| crystal | system | functional | remark | Bader effective charge of the As being attacked [e] | Bader effective charge of the departing Se atom [e] | Bader charge of the molecule-derived attacking H [e] | AIM charge on the hydrogen atom being transferred [e] |
|---|---|---|---|---|---|---|---|
| glassy As$_2$Se$_3$ | reaction As-Se + H2 → As-H + H-Se of one molecule with one As-Se bond, at one 2.46 Å bond picked as typical, with the attacked As bonded to 3 Se, and the leaving Se to 1 Se and 1 As at an angle of 108° to the bond, at the transition state | r2SCAN+rVV10 | a learned potential made the glass; other bonds change too | 0.70 | -0.28 | -0.18 | 0.12 |